Calculated properties

Calculations on a neutral copper-on-manganese antisite defect (CuMn) in stannite-type CuMn2InSe4 (I-42m) (32-atom supercell) with PBEsol yield a cell spin magnetic moment of 4 μB and a highest spin magnetic moment among all atomic sites of 4.025 μB. With LDA, we obtain for MgYNiCu (F-43m) (remark: doubtful: it includes the strain energy of another functional's geometry) a formation enthalpy of -0.18 eV/atom. Calculations on Pb substituting for In in Mg2AuIn (P4/mmm) (1 in 8) with r2SCAN yield a ΔE_sub of 0.24 eV. Calculations on a (100) surface slab of AgZnVO4 (with a thickness of about 8 Å) with LDA yield an E_vac − E_VBM of 7.19 eV. With HSE06, we obtain for a neutral vacancy on the arsenic sublattice (VAs) in RuAsP (P2/m) (24-atom supercell) a calculated largest spacing between adjacent energy levels near the Fermi level of 0.358 eV and a calculated energy gap between occupied and unoccupied states of 0.000 eV. When undoped RuAsP (phase not stated) is measured, the optical gap is 0.8 eV (298 K, approximate, sintered powder, diffuse reflectance). With r2SCAN, we obtain for a zinc-on-aluminum substitution (ZnAl) in BaAl2Ti2O8 (P-3) (1/4 substitution) a unit cell dimension a of 5.581 Å, a lattice parameter c of 8.000 Å, an average nearest-neighbor distance at the 4-coordinate dopant site of 1.899 Å and a ΔV_atom/V_atom of 1.441 %. Calculations on YFeC (P42/mmc) with TM yield a density of states within about 0.4 eV of the Fermi energy of 0.792 states/eV per atom, a spin polarisation of the electronic states near the Fermi level of -25.77 % and a highest spin magnetic moment among all atomic sites of 1.229 μB. With PBEsol, we obtain for La3Rh2AgIn3 (P-62m) a lowest Γ-point phonon frequency excluding acoustic modes (imaginary reported as negative) of 59.27 cm-1. Calculations on Cd substituting for Sn in rutile SnO2 (P42/mnm) (1 in 8) with DSH (remark: doubtful: the moment doesn't fit the electron count, so bands are partly filled on this k-mesh) yield a calculated largest spacing between adjacent energy levels near the Fermi level of 1.887 eV, a calculated energy gap between occupied and unoccupied states of 0.000 eV, a cell spin magnetic moment of 1 μB and a highest spin magnetic moment among all atomic sites of 0.249 μB. When undoped SnO2 (tetragonal, P42/mnm) is measured, the band gap is 3.6 eV. Calculations on LiCu2TaSeS3 (Cm) with SevenNet-0 (machine-learned potential) yield a formation enthalpy of -0.79 eV/atom. Calculations on a chlorine-on-selenium substitution (ClSe) in Ti5Se4 (I4/m) (1/12 substitution) with MACE-MPA-0 (machine-learned potential) yield a ΔE_sub of 0.93 eV. Calculations on a neutral nitrogen-on-carbon antisite defect (NC) (3-fold site) in K3CuC4N4 (R3c) (24-atom supercell) with RS-DDH (remark: doubtful) yield a calculated largest spacing between adjacent energy levels near the Fermi level of 4.313 eV. Calculations on the Ca2CrNbO6 (010) surface (P21/c) (11.0 Å thick) with r2SCAN (remark: not the ground state) yield a surface formation energy of 1.52 J m-2. Calculations on Pt2Ni2Cu5Al (C2) with PBEsol yield a density of states within about 0.4 eV of the Fermi energy of 0.550 states/eV per atom. Calculations on TiTa3Nb2C3 (P3m1) with r2SCAN yield a unit cell dimension a of 3.106 Å and a lattice parameter c of 14.85 Å. With evGW@r2SCAN, we obtain for MgBeGe2P4 (C2) a calculated band gap E_g of 2.04 eV. With r2SCAN, we obtain for the (110) surface of Ag3CuAl3 (I4mm) (8.4 Å film) a surface formation energy of 0.99 J m-2. With r2SCAN, we obtain for Au4InSnSb2 (I4/mmm) a unit cell dimension a of 5.669 Å, a lattice parameter c of 11.49 Å, a calculated density of 11.38 g/cm³, a mean nearest-neighbour distance of 2.834 Å and a shortest nearest-neighbor distance of 2.834 Å. Calculations on BaSr2Lu4O9 (R3) with HSE06 yield a volume of 15.7 Å3/atom. Calculations on a nickel-on-platinum substitution (NiPt) (site 1 of 2) in Ba6Pt2PdAu (R3) (1/6 substitution) with MACE-MPA-0 (machine-learned potential) yield a ΔE_sub of 2.03 eV. With optB88-vdW, we obtain for Mn5Si3 (P63/mcm) a density of states within about 0.4 eV of the Fermi energy of 1.149 states/eV per atom. With LDA, we obtain for a two-dimensional crystal of TiMo2S6 (Cm) (1-layer slab) a calculated min. direct gap of 0.200 eV. With HSE06, we obtain for BeHg2Te3 (Cmc21) a formation enthalpy of -0.33 eV/atom. With r2SCAN, we obtain for the MoGeSi (110) surface (P4/mmm) (4.6 Å thick) a density of states within about 0.2 eV of the Fermi energy of 0.682 states/eV per atom.